DFT results

Within r²SCAN, ThSiO4 (I41/amd) is found to have an elastic constant C11 of 315 GPa, an elastic constant C12 of 48.6 GPa, an elastic constant C13 of 126 GPa, an elastic constant C33 of 402 GPa, an elastic constant C44 of 63.8 GPa and an elastic constant C66 of 15.4 GPa.
gamma-LiV2O5 was studied in r2SCAN+U, where its elastic constant C11 equals 155 GPa, its elastic constant C12 equals 57.3 GPa, its elastic constant C13 equals 46.9 GPa, its elastic constant C22 equals 179 GPa, its elastic constant C23 equals 48.2 GPa and its elastic constant C33 equals 79.0 GPa.
MgMnP4O12 (C2/c) was studied in r2SCAN+U, where its elastic constant C44 equals 63.5 GPa, its elastic constant C55 equals 39.4 GPa, its elastic constant C66 equals 40.0 GPa, its elastic constant C15 equals 5.2 GPa, its elastic constant C25 equals -5.8 GPa and its elastic constant C35 equals -1.9 GPa.
Ca8Ag2Al (C2/m) was studied in r²SCAN (remark: elastically unstable), where its elastic constant C11 equals 48.8 GPa, its elastic constant C12 equals 17.7 GPa, its elastic constant C13 equals 14.2 GPa, its elastic constant C22 equals 49.7 GPa, its elastic constant C23 equals 14.6 GPa and its elastic constant C33 equals 41.0 GPa.
Within r²SCAN, Ni3Ir7 (C2/m) is found to have an elastic constant C11 of 538 GPa, an elastic constant C12 of 237 GPa, an elastic constant C13 of 170 GPa, an elastic constant C22 of 472 GPa, an elastic constant C23 of 232 GPa and an elastic constant C33 of 524 GPa.
Within r²SCAN, LaY2Mg3Ir3 (Amm2) is found to have an elastic constant C44 of 36.7 GPa, an elastic constant C55 of 51.2 GPa and an elastic constant C66 of 48.2 GPa.
Within r2SCAN+U, BaNi(PO4)2 (C2/m) is found to have an elastic constant C46 of -2.4 GPa.
Within r²SCAN, Ca3AgZn3 (C2/m) is found to have an elastic constant C11 of 55.2 GPa, an elastic constant C12 of 35.9 GPa, an elastic constant C13 of 33.7 GPa, an elastic constant C22 of 53.9 GPa, an elastic constant C23 of 35.0 GPa and an elastic constant C33 of 57.3 GPa.
Within r2SCAN+rVV10, Sc12Ir3Br16 (P-1) is found to have an elastic constant C44 of 4.6 GPa, an elastic constant C55 of 13.0 GPa, an elastic constant C66 of 12.4 GPa, an elastic constant C14 of 1.0 GPa, an elastic constant C15 of 0.6 GPa and an elastic constant C16 of 0.2 GPa.
BaLaBiO4 (Imma) was studied in r²SCAN, where its elastic constant C11 equals 126 GPa, its elastic constant C12 equals 65.9 GPa, its elastic constant C13 equals 82.3 GPa, its elastic constant C22 equals 145 GPa, its elastic constant C23 equals 88.4 GPa and its elastic constant C33 equals 111 GPa.
AgRhS2 (P21/m) was studied in r²SCAN, where its elastic constant C46 equals -0.7 GPa.
SrCaSn2O6 (Pmc21) was studied in r²SCAN, where its elastic constant C11 equals 280 GPa, its elastic constant C12 equals 107 GPa, its elastic constant C13 equals 101 GPa, its elastic constant C22 equals 264 GPa, its elastic constant C23 equals 116 GPa and its elastic constant C33 equals 276 GPa.